Pt9AuGa2 [No. 123] by DFT-r2SCAN -> occupation n_5d per Pt atom 9.0, centre of gravity of the occupied Pt 5d states with respect to the Fermi energy -3.33 eV, occupation n_5d per Au atom 9.6, centre of gravity of the occupied Au 5d states with respect to the Fermi energy -4.37 eV, occupation n_4s per Ga atom 1.2, centre of gravity of the occupied Ga 4s states with respect to the Fermi energy -7.30 eV
Sc2GeP [R-3m] by DFT-r2SCAN -> occupation n_3d per Sc atom 1.8, centre of gravity of the occupied Sc 3d states with respect to the Fermi energy -2.23 eV, occupation n_4s per Ge atom 1.5, centre of gravity of the occupied Ge 4s states with respect to the Fermi energy -8.13 eV, occupation n_4p per Ge atom 3.1, centre of gravity of the occupied Ge 4p states with respect to the Fermi energy -1.85 eV
Ca3LaP3 [No. 198] by DFT-r2SCAN -> occupation n_5d per La atom 2.1, occupation n_4f per La atom 0.2, occupied La 4f band center relative to the valence band maximum -1.08 eV, occupation n_3p per P atom 4.6, occupied P 3p band center relative to the valence band maximum -1.49 eV
LaPd2Ge [No. 62] by DFT-r2SCAN -> occupation n_5d per La atom 2.0, centre of gravity of the occupied La 5d states with respect to the Fermi energy -2.81 eV, occupation n_4f per La atom 0.2, centre of gravity of the occupied La 4f states with respect to the Fermi energy -2.39 eV, occupation n_4d per Pd atom 9.2, centre of gravity of the occupied Pd 4d states with respect to the Fermi energy -3.43 eV
Cs2KTlBi2 [No. 72] by r²SCAN+rVV10 -> occupation n_5p per Cs atom 6.0, occupied Cs 5p band center relative to the valence band maximum -9.67 eV, occupation n_3p per K atom 6.0, occupied K 3p band center relative to the valence band maximum -14.84 eV, occupation n_6s per Tl atom 1.4, occupied Tl 6s band center relative to the valence band maximum -5.88 eV
ZnCrPa2O8 [No. 12] by DFT-r2SCAN -> occupation n_5f per Pa atom 1.5, occupied Pa 5f band center relative to the valence band maximum -2.43 eV, occupation n_2p per O atom 4.7, occupied O 2p band center relative to the valence band maximum -2.84 eV
Pd2IrTe4 [C2/m] by DFT-r2SCAN -> occupation n_5p per Te atom 4.1, centre of gravity of the occupied Te 5p states with respect to the Fermi energy -3.96 eV
Sc5Si2As [I4/mcm] by DFT-r2SCAN -> occupation n_4p per As atom 4.1, centre of gravity of the occupied As 4p states with respect to the Fermi energy -3.55 eV
BaWO2F4 [No. 13] by DFT-r2SCAN -> occupation n_2p per F atom 5.6, occupied F 2p band center relative to the valence band maximum -2.98 eV
Zr4AuInN2 [No. 187] by DFT-r2SCAN -> occupation n_4d per Zr atom 2.8, centre of gravity of the occupied Zr 4d states with respect to the Fermi energy -2.70 eV, occupation n_5d per Au atom 9.5, centre of gravity of the occupied Au 5d states with respect to the Fermi energy -4.60 eV, occupation n_5s per In atom 1.2, centre of gravity of the occupied In 5s states with respect to the Fermi energy -5.54 eV
Ba3HfTa4O15 [Pc] by DFT-r2SCAN -> occupation n_2p per O atom 5.0, occupied O 2p band center relative to the valence band maximum -2.39 eV
BiV5O10 [No. 1] by r²SCAN+U -> occupation n_6s per Bi atom 1.8, occupied Bi 6s band center relative to the valence band maximum -10.33 eV, occupation n_6p per Bi atom 1.8, occupied Bi 6p band center relative to the valence band maximum -3.55 eV, occupation n_3d per V atom 3.0, occupied V 3d band center relative to the valence band maximum -3.56 eV
ZnC4N2H4I2 [No. 11] by r²SCAN+rVV10 -> occupation n_3d per Zn atom 10, occupied Zn 3d band center relative to the valence band maximum -5.78 eV, occupation n_2p per C atom 2.4, occupied C 2p band center relative to the valence band maximum -5.75 eV, occupation n_2p per N atom 3.2, occupied N 2p band center relative to the valence band maximum -5.27 eV
Mg3Fe3(PO4)4 [P1] by r²SCAN+U -> occupation n_3d per Fe atom 6.2, occupied Fe 3d band center relative to the valence band maximum -3.35 eV, occupation n_3p per P atom 1.0, occupied P 3p band center relative to the valence band maximum -6.88 eV, occupation n_2p per O atom 5.2, occupied O 2p band center relative to the valence band maximum -4.66 eV
Ag4Al5 [No. 12] by DFT-r2SCAN -> occupation n_4d per Ag atom 9.7, centre of gravity of the occupied Ag 4d states with respect to the Fermi energy -5.84 eV, occupation n_3p per Al atom 2.3, centre of gravity of the occupied Al 3p states with respect to the Fermi energy -4.24 eV
Sc8Ge3AsTe4 [No. 166] by DFT-r2SCAN -> occupation n_4s per As atom 1.6, centre of gravity of the occupied As 4s states with respect to the Fermi energy -11.29 eV, occupation n_4p per As atom 4.1, centre of gravity of the occupied As 4p states with respect to the Fermi energy -3.15 eV, occupation n_5s per Te atom 1.7, centre of gravity of the occupied Te 5s states with respect to the Fermi energy -12.17 eV